DFT results

crystal & symmetry & case & theory & remark & principal ²⁹Si hyperfine value (smallest in size) [MHz] & principal ²⁹Si hyperfine value (middle in size) [MHz] & principal ²⁹Si hyperfine value (largest in size) [MHz] \\
\hline
diamond cubic Si & Fd-3m & Cd on Si's site, charge -1, spin 1/2, about Cs symmetry, nucleus: Si with 4 Si at 2.35 to 2.36 Å, 3.72 Å from the atom with the most spin & HSE06 & sensitive to the k-mesh; the isotropic part lacks core polarization & -14.2 & -14.8 & -27.7 \\
4H-SiC & - & copper substituting for silicon (CuSi), 4H polytype, charge -1, spin 1, on the hexagonal site of Si, about C3v symmetry, nucleus: Si with 4 C at 1.85 to 1.90 Å, 3.06 Å from the atom with the most spin, mean of 6 alike & HSE06 & not fully relaxed; the isotropic part lacks core polarization & 4.19 & 5.98 & 6.14 \\
β-Si3N4 & - & titanium-vacancy pair (TiSi–VN), charge -3, spin 1, on the N site with 3 Si at a mean 1.74 Å, about Cs symmetry, nucleus: Si with 4 N at 1.67 to 1.77 Å, 2.95 Å from the atom with the most spin, mean of 2 alike & HSE06 & the ground state is unsure; the isotropic part lacks core polarization & -7.99 & -9.18 & -10.0 \\